Within ωB97M-V//ωB97X-D3(BJ), gaseous Ti(NMe2)3(OSiH3) (name: tris(dimethylamido)(siloxo)titanium) is found to have a change in the cation's energy on relaxing from the neutral's geometry of -0.88 eV. Within ωB97M-V//ωB97X-D3(BJ), gaseous TiCl4(thf) (name: tetrachloro(tetrahydrofuran)titanium) is found to have a change in the cation's energy on relaxing from the neutral's geometry of -1.13 eV and a change in the anion's energy on relaxing from the neutral's geometry of -0.54 eV. gaseous WCl4(OiPr)2 (name: tetrachlorodiisopropoxotungsten) was studied in ωB97M-V//ωB97X-D3(BJ) (remark: the ion is at best metastable), where its change in the cation's energy on relaxing from the neutral's geometry equals -1.11 eV. Within ωB97M-V//ωB97X-D3(BJ), gaseous Sc(tBu)Cl2 (name: (tert-butyl)dichloroscandium) is found to have a change in the cation's energy on relaxing from the neutral's geometry (the cation is rearranged) of -0.74 eV and a change in the anion's energy on relaxing from the neutral's geometry of -0.49 eV. gaseous ScH(iPr)2 (name: hydridodiisopropylscandium) was studied in ωB97M-V//ωB97X-D3(BJ), where its change in the cation's energy on relaxing from the neutral's geometry equals -0.68 eV. gaseous AsMe2(OSiMe3) (name: dimethyl(trimethylsiloxy)arsine) was studied in ωB97M-V//ωB97X-D3(BJ), where its change in the cation's energy on relaxing from the neutral's geometry equals -0.69 eV. Within ωB97M-V//ωB97X-D3(BJ), gaseous Pd(OH)(dmap) (name: (1-dimethylamino-2-propoxo)(hydroxo)palladium) (remark: the ion is at best metastable) is found to have a change in the cation's energy on relaxing from the neutral's geometry of -0.37 eV. gaseous Se(NEtMe)2 (name: bis(ethylmethylamido)selenium) was studied in ωB97M-V//ωB97X-D3(BJ) (remark: the ion is at best metastable), where its change in the cation's energy on relaxing from the neutral's geometry equals -0.85 eV. gaseous MgCl(NiPr2) (name: chloro(diisopropylamido)magnesium) was studied in ωB97M-V//ωB97X-D3(BJ), where its change in the cation's energy on relaxing from the neutral's geometry equals -0.24 eV. Within ωB97M-V//ωB97X-D3(BJ), gaseous CoH(cod) (name: (1,5-cyclooctadiene)hydridocobalt) (remark: a ground state's spin is unsure; spin-contaminated) is found to have a change in the cation's energy on relaxing from the neutral's geometry (the cation is rearranged) of -0.44 eV.